DFT results

crystal & space group & theory & result \\
\hline
CaHgTi2O6 & R3 & DFT-r2SCAN & bulk modulus K 154 GPa \\
GeSi$_7$O$_{16}$ & P3$_1$21 & DFT-HSE06 & net spin moment 0.00 μB/atom \\
Ir$_2$B & P6$_3$/mmc & DFT-r2SCAN & formation energy -0.16 eV/atom \\
Ho$_6$ReO$_{12}$ & P2$_1$/c & DFT-r2SCAN & G-modulus 69 GPa; Young modulus 180 GPa \\
Dy$_6$H$_8$S$_5$ & R$\bar{3}$m & r2SCAN+rVV10 & V/N 13.7 Å³/atom \\
NaVO$_3$ (sodium metavanadate) & Cc & a fit to the RPA's screening (on r2SCAN's bands) & screening parameter μ 1.36 Å⁻¹ \\
Dy2MgTa2WN6 & Cmcm & DFT-r2SCAN & bulk modulus K 269 GPa \\